First-principles data

Compound, Space group, Case, Functional, Remark, Result
CsLaSi2O6, P4/mmm, -, rSCAN, doubtful, hole effective mass mh* harmonically averaged over directions 0.951 m0
CaNb2In4, I4/mmm, -, r2SCAN+rVV10, -, E_f -0.2 eV atom⁻¹
ScSb3Se4Te2, -, "two-dimensional structure, +2% uniaxial strain in its plane, at right angles to a shortest lattice vector", LAK, doubtful, ionisation energy 5.8 eV
Zr3Pt4As4, I-42m, -, HSE06, -, average electron effective mass 0.25 m0
ZnNi2Br6, P-31m, -, r2SCAN+rVV10, -, E_f -1.0 eV atom⁻¹
BaNiO2, Cmcm, +2.4% biaxial strain in the (100) plane, PBEsol, -, average electron effective mass 1.33 m0
ZrIr2Co, P4/mmm, -1.2% biaxial strain in the (100) plane, HISS+SOC, -, atomic volume 14 Å^3/atom
CrAu2, Pnma, at 12 GPa, r²SCAN, -, electronic DOS in a window of about ±0.4 eV centered on the Fermi energy 0.490 states/eV per atom; maximum atom-resolved spin moment 3.689 μ_B
PdNiInSn, P4mm, -, SevenNet-0 (machine-learned potential), -, lowest optical phonon frequency at Γ (imaginary shown as negative) 34.84 cm^-1
Na2AuGaF6, C2/m, -, PET-OMAD-S (machine-learned potential), -, atomic volume 15 Å^3/atom
GaAsS4, I-4, on the lattice of InAsS4, HSE06, -, bulk modulus 14 GPa
Fe4Pt6CoNi, P4/mmm, -, HSE06, -, electronic DOS in a window of about ±0.4 eV centered on the Fermi energy 0.410 states/eV per atom; spin polarization ratio near the Fermi energy -46.51 %; maximum atom-resolved spin moment 3.457 μ_B
Co6ZnGe, P4/mmm, no spin, r²SCAN, -, atomic volume 11 Å^3/atom
PbAl2ZrO6, P4/mmm, -, mBJ, -, hole effective mass mh* harmonically averaged over directions 0.501 m0
KCd2Ge2As3, R-3m, -, HSE06, -, calculated energy band gap 0.0 eV
In6N3P2As, Pmm2, -, MS-PBEl, -, atomic volume 17 Å^3/atom